{"compound": "the aqueous oxidation of the Si-H bond of Si(SiH3)F2-H (a cluster model of silicon) by peracetic acid", "system": "3 further explicit waters, etchant at 1 mol/L, multistep oxidation", "method": "PBE0-D3(BJ)/SMD//B3LYP-D4", "remark": "this method missed its lab check", "Gibbs energy of the reactant complex relative to the separated reactants (25 °C) [kJ/mol]": 26.1, "Gibbs energy of the first transition state relative to the separated reactants (Si-O forms and H transfer, 25 °C) [kJ/mol]": 28.0, "Gibbs energy of the intermediate relative to the separated reactants (adduct, 25 °C) [kJ/mol]": 28.4, "Gibbs energy of the second transition state relative to the separated reactants (H-O forms, Si-H breaks, O-O breaks and H transfer, 25 °C) [kJ/mol]": 57.3, "Gibbs energy of the product complex relative to the separated reactants (25 °C) [kJ/mol]": -438.6}
{"compound": "bare (0001) face of cobalt", "system": "reaction Ru(tmm)(CO)3 → Ru(tmm)(CO)2* + CO* (Ru(tmm)(CO)3 = tricarbonyl(trimethylenemethane)ruthenium) at a full inhibitor layer of acetic acid (bound by AcOH → C2H3O2* + ½ H2; 6.8 per nm²), 1.47 nm² supercell, gas pressure 10 Pa", "method": "transition-state theory on r2SCAN+rVV10", "remark": "not checked against measurements; a structure isn't fully relaxed; a surface atom is drawn up, over an unknown barrier; from a constrained structure, not a true saddle; the inhibitors move aside, over an unknown barrier; with estimated vibrations", "log10 of the prefactor of the reaction from the adsorbed state in s⁻¹ (250 °C)": 12.5, "log10 of the rate constant of the reaction from the adsorbed state in s⁻¹ (250 °C)": -17.5}
{"compound": "AlTiN2", "space_group": "I41/amd", "system": "point defect Mn_Al, chemically ordered alloy", "method": "optB86b-vdW on r2SCAN geometries", "remark": "not checked against measurements", "solution energy (against bulk Mn and bulk Al) [eV]": 1.83}
{"compound": "amorphous Ta2O5 with 4.7 OH per nm²", "system": "tetrakis(dimethylamido)hafnium adsorbed on a full inhibitor layer of butanethiol (bound by BuSH + OH* → C4H9S* + H2O; 3.1 per nm²), less one molecule per cell,, 1.27 nm² cell", "method": "transition-state theory on ωB97M-V//r2SCAN+rVV10", "remark": "not checked against measurements; one patch of a glass that a learned potential made; the slab has a lower form; with estimated vibrations", "Arrhenius activation energy of molecular desorption (250 °C) [eV]": 1.62, "log10 of the rate constant of molecular desorption in s⁻¹ (150 °C)": 4.5, "log10 of the rate constant of molecular desorption in s⁻¹ (250 °C)": 8.2, "log10 of the rate constant of molecular desorption in s⁻¹ (350 °C)": 10.7}
{"compound": "gas-phase formation of TiBr3Cl and HBr from TiBr4 and HCl by protonolysis", "method": "ωB97X-D3(BJ)", "Ti-Cl distance (new bond in the first product) [Å]": 2.15, "Ti-Cl Mayer bond order (new bond in the first product)": 1.23, "Hirshfeld charge on the Ti in the first product [e]": 0.33, "H-Br distance (new bond in the second product) [Å]": 1.42, "H-Br Mayer bond order (new bond in the second product)": 0.99}
{"compound": "anatase TiO2 with 2 Zn for Ti and 4 Ta for Ti in 12 formula units", "system": "lowest arrangement found, stress-free, space group P-1, the ideal anatase cell's axes a ≤ b, single domain at 0 K and fixed strain", "method": "r2SCAN+rVV10 with PBEsol's Born charges and ε∞", "remark": "this method missed its lab check", "mean static permittivity": 33.7, "static permittivity along a": 42.3, "static permittivity along b": 37.1, "static permittivity along c": 21.8}
{"compound": "dried amorphous SiO2, with strained, exposed Si and 1.4 free OH per nm²", "system": "reaction [C4H9S]* + MoO2Cl2 → Cl* + [C4H9S]MoO2Cl at a full inhibitor layer of butanethiol (bound by BuSH → C4H9S* + H*; 0.7 per nm²), 1.45 nm² cell, gas at 10 Pa", "method": "transition-state theory on r2SCAN+rVV10", "remark": "not checked against measurements; one patch of a glass that a learned potential made; the slab has a lower form; with estimated vibrations", "log10 of the net rate per site in s⁻¹, ignoring competing reactions (250 °C)": -4.6, "log10 of the net rate per site in s⁻¹, ignoring competing reactions (400 °C)": -3.8, "log10 of the net rate per site in s⁻¹, ignoring competing reactions (550 °C)": -3.2}
{"compound": "gaseous TaCl4(NH2)⁺", "system": "doublet, cation of: amidotetrachlorotantalum", "method": "ωB97X-D3(BJ)", "shortest Ta-Cl distance (center to ligand) [Å]": 2.233, "longest Ta-Cl distance (center to ligand) [Å]": 2.246, "Ta-N distance [Å]": 2.290, "smallest Cl-Ta-Cl angle [degrees]": 98, "largest Cl-Ta-Cl angle [degrees]": 118, "smallest Cl-Ta-N angle [degrees]": 78}
{"compound": "molecule of N2 occupying an interstice in an amorphous oxide of Ga and Zn in the atomic ratio 5:1", "system": "at the edge of a void, where it stays intact as N2 at net charge 0, neither N attached to a metal, electron chemical potential at the CBM, N2 gas reservoir", "method": "DFT-r2SCAN", "remark": "a learned potential made the glass; not checked against measurements; without dispersion; one site in one model", "formation energy (charge 0) [eV]": 0.54}
{"compound": "TaC", "space_group": "Fm-3m", "system": "Au migration by the vacancy mechanism, on C's site, paired with a vacancy of C", "method": "DFT-r2SCAN", "remark": "not checked against measurements", "solute-vacancy binding energy (positive if they attract) [eV]": 0.12}
{"compound": "Re", "space_group": "P63/mmc", "system": "point defect Ru_Re", "method": "optB86b-vdW on r2SCAN geometries", "remark": "not checked against measurements", "solution energy (against bulk Ru) [eV]": -0.20}
{"compound": "sp²-bonded amorphous BN", "system": "one NH3 molecule, most stable site in a single supercell, center 2.07 Å from the nearest unperturbed host atom, shortest guest–host distance d(N–B) = 1.62 Å", "method": "r2SCAN+rVV10", "remark": "not checked against measurements; the glass is a bond-switching model; for the intact gas, which may also react with the glass", "solution energy (from the free gas, negative if bound) [eV]": -1.44, "zero-point correction to the solution energy [eV]": 0.18}
{"compound": "gas-phase dissociative ionization e⁻ + SiMe3(StBu) → SiMe2(StBu)⁺ + CH3 + 2 e⁻", "method": "B2GP-PLYP-D3(BJ)//ωB97X-D3(BJ)", "remark": "not checked against measurements", "thermochemical threshold energy at 0 K [eV]": 9.51}
{"compound": "adsorbate-free Ru (0001) facet", "system": "surface Ru atom (bonded to H and 9 Ru; level with the adsorbate-free surface's top heavy atom; one of 6 alike) beside reacted SiH3(NiPr2) (split into C6H14NSi (on Ru) and 3 × H (on Ru)), 0.99 nm⁻² coverage", "method": "PBEsol ΔSCF on r2SCAN+rVV10 geometries", "remark": "its lab check passed, but had no case like this; other products may be lower", "core-level Ru 3d5/2 binding energy (from the Fermi level, calibrated to one measured line) [eV]": 279.69, "core-level Ru 3d5/2 binding-energy shift (relative to the substrate's own line) [eV]": -0.30}
{"compound": "gaseous tricarbonyl(methylcyclopentadienyl)manganese (Mn(MeCp)(CO)3)", "system": "C atom (bonded to 3 C and Mn), isolated molecule", "method": "HSE06 ΔSCF on r2SCAN+rVV10 geometries", "remark": "its lab check passed, but lacked some of these elements", "core-level C 1s binding energy (from the vacuum level, calibrated to one measured line) [eV]": 291.28, "core-level C 1s binding-energy shift (relative to C bonded to 4 H in gaseous CH4) [eV]": 0.44}
{"compound": "elementary step MoOCl4* → MoOCl3* + Cl* on the Si termination of tetragonal MoSi2(112) at 19.4 nm⁻² Mo precoverage", "system": "supercell area of 1.24 nm²", "method": "r2SCAN+rVV10//rev-vdW-DF2", "remark": "the same calculation in rev-vdW-DF2 missed its lab check on clean surfaces' barriers; the saddle has no imaginary mode on a rigid slab; an earlier saddle may be higher; the clean surface's value is doubtful", "energy of the transition state less that on the clean surface, both relative to the gas [eV]": -5.35}
{"compound": "N-doped amorphous In-Ga-O (one N_O, In:Ga = 1:2)", "system": "on O site, pre-defect bond distances to Ga/In/In = 1.82/2.10/2.21 Å", "method": "DFT-HSE06", "remark": "a learned potential made the glass; not checked against measurements, and a related check on crystals missed; one site in one model", "reaction energy of filling the O vacancy (negative if favourable) (from ½N2, charge 0 when empty and -1 when filled, Fermi level at the conduction band minimum) [eV]": 0.28, "reaction energy of filling the O vacancy (negative if favourable) (from ½N2, charge +2 when empty and -1 when filled, Fermi level at the conduction band minimum) [eV]": -0.36}
{"compound": "β-Si3N4", "space_group": "P63/m", "system": "C on Si's site next to Ti on Si's site, charge +1, C1 symmetry, local vibrational mode: the highest of 2, mainly a stretch of N-C", "method": "HSE06 at r2SCAN's lattice", "harmonic wavenumber [cm-1]": 1331}
{"compound": "aqueous reaction Si(NH2)3(N(CH3)(SiH3)) + H3PO4 → SiH3(NHCH3) + Si(NH2)3(OP(O)(OH)2)", "system": "in pure water, 1 M undissociated molecules, continuum solvation only", "method": "ωB97M-V/SMD//B3LYP-D4", "remark": "checked against only a few measurements", "Gibbs energy of reaction at 25 °C [kJ/mol]": -83.4, "electronic energy of reaction [kJ/mol]": -92.8}
{"compound": "diamond cubic Si", "system": "O_i–O_i, in the q = 0 charge state", "method": "DFT-r2SCAN", "remark": "such values missed their lab check; one k-point can split like atoms by about 0.3 eV; the frozen core may make Si's shifts 10 to 20% too large", "initial-state Si 2p binding-energy shift from the perfect crystal (mean over 2 atoms 4.0 Å from the defect's centre, the lower in value of 2 sorts there) [eV]": -0.16, "initial-state Si 2p binding-energy shift from the perfect crystal (mean over 2 atoms 4.0 Å from the defect's centre, the higher in value of 2 sorts there) [eV]": 0.04, "initial-state Si 2p binding-energy shift from the perfect crystal (mean over 2 atoms 4.3 Å from the defect's centre) [eV]": 0.02, "initial-state Si 2p binding-energy shift from the perfect crystal (one atom 4.4 Å from the defect's centre) [eV]": -0.04, "initial-state Si 2p binding-energy shift from the perfect crystal (one atom 5.6 Å from the defect's centre) [eV]": -0.23}
{"compound": "elementary step Al(CH3)3Cl* + * → Al(CH3)3* + Cl* on Rh(111)", "method": "harmonic transition-state theory on optB88-vdW//rev-vdW-DF2", "remark": "the same calculation in rev-vdW-DF2 missed its lab check on barriers; an earlier saddle may be higher; the saddle is mainly another motion than the bond's breaking; further bonds break past the saddle", "log10 of the backward rate constant in s⁻¹ (300 °C, per site at unit coverages)": 0.6}
{"compound": "gas-phase EI fragmentation pathway IrCl2(OH) + e⁻ → IrCl(OH) + Cl⁺ + 2e⁻", "method": "ωB97M-V//ωB97X-D3(BJ)", "remark": "not checked against measurements; a ground state's spin is unsure", "thermochemical threshold energy at 0 K [eV]": 15.60}
{"compound": "Ce-doped monoclinic Hf0.5Zr0.5O2 (P21/c) with 6.25% of cation sites substituted", "system": "epitaxially strained to the (001) plane of the polar phase at +3% biaxial strain, in its own lowest-energy orientation, single Hf15Zr15Ce2O64 SQS", "method": "r2SCAN+rVV10", "density [g/cm³]": 7.760, "effective polar phonon frequency [cm-1]": 331}
{"compound": "SiF(OSiH3)3 + H3PO4 → SiF(OSiH3)2(OP(O)(OH)2) + SiH3(OH) in water", "system": "in pure water, 1 M undissociated molecules, continuum solvation only", "method": "PBE0-D3(BJ)/SMD//B3LYP-D4", "remark": "checked against only a few measurements", "Gibbs energy of reaction at 25 °C [kJ/mol]": 15.4}
{"compound": "Heusler InCu2Sc", "space_group": "Fm-3m", "method": "r2SCAN + SOC", "remark": "not checked against measurements", "product ρλ of resistivity and mean free path (constant mean free path) [×10⁻¹⁶ Ω m²]": 13.6}
{"compound": "reaction In(OH)2(H2O)-AsH2 + CH3COOH (aq, In-As cleavage, InAs cluster model)", "system": "explicit solvation by 3 further H2O, 1 mol dm⁻³ etchant, mechanism in which the metal first coordinates the new ligand", "method": "PBE0-D3(BJ)/SMD//B3LYP-D4", "remark": "this method missed its lab check; includes the metal's uptake of water; the metal may hold too few waters", "Gibbs energy of the third intermediate relative to the separated reactants (with the bond whole and a new group other than water on the metal, 25 °C) [kJ/mol]": 16.1, "Gibbs energy of the product complex relative to the separated reactants (25 °C) [kJ/mol]": 13.0}
{"compound": "gas-phase reaction Mn(MeCp)(CO)3 → Mn(MeCp)(CO)2 + CO", "method": "ωB97M(2)//PBE0-D3(BJ)", "remark": "this method missed its lab check; far from the other functionals; a ground state's spin is unsure", "bond dissociation enthalpy at 298 K [kJ/mol]": 313.2}
{"compound": "Hf0.5Zr0.5O2:Sn (polar orthorhombic, Pca2_1) with Sn on 6.25% of cation sites and 3.12% of O sites vacant, the vacancies uncompensated", "system": "unstressed, disorder represented by a single Hf15Zr15Sn2O62 quasirandom cell", "method": "r2SCAN+rVV10", "remark": "not checked against measurements", "mean static permittivity (at fixed strain)": 23.9, "mean optical permittivity": 5.07, "static permittivity along the long axis a (at fixed strain)": 21.2, "static permittivity along b (at fixed strain)": 25.2, "static permittivity along the polar axis c (at fixed strain)": 25.3}
{"compound": "TiN (100), bare", "system": "reaction [Cl]* + Ru(EtCp)2 → EtCp* + [Cl]Ru(EtCp) (Ru(EtCp)2 = bis(ethylcyclopentadienyl)ruthenium) at a full inhibitor layer of dichlorodimethylsilane (bound by SiMe2Cl2 → SiC2H6Cl* + Cl*; 1.7 per nm²), surface cell area 1.78 nm²", "method": "r2SCAN+rVV10", "remark": "not checked against measurements", "reaction energy (from the separated reactants to the separated products) [eV]": 3.15}
{"compound": "Cl at the Ir(111)/TiN(001) coincidence interface", "system": "substitutional solute on the Ir sublattice at 1.3 Å from the interfacial plane, 1.02 nm² per solute, 16:11 supercell matching, rotation 4.3°, in-plane strain in TiN of 3.6% and 0.3%", "method": "DFT-r2SCAN", "remark": "not checked against measurements; an idealized interface, with no sites tried inside the TiN", "segregation energy from a substitutional site in bulk Ir (negative if bound) [eV]": -2.27}
{"compound": "reaction 1/2 [IrCl3]2(g) + 3/4 Si2H6(g) → Ir(s) + 3/2 SiCl2(g) + 9/4 H2(g)", "method": "optB88-vdW//rev-vdW-DF2", "remark": "this method missed its lab check, putting depositions too far uphill", "electronic reaction energy [eV]": -2.16, "reaction free energy with each gas at 1 bar (200 °C) [eV]": -3.84, "reaction free energy with each gas at 1 bar (300 °C) [eV]": -4.15, "reaction free energy with each gas at 1 bar (400 °C) [eV]": -4.47}
{"compound": "He + He system (two neutral atoms in free space)", "system": "lowest-energy electronic state found", "method": "scalar-relativistic r2SCAN", "highest occupied orbital energy (2 Å apart) [eV]": -15.98, "highest occupied orbital energy (2.2 Å apart) [eV]": -16.19}